Task: estimate the PBE result for RuNbO4 (Cmmm, #65).
Answer: magnetization M 0.2 μB per atom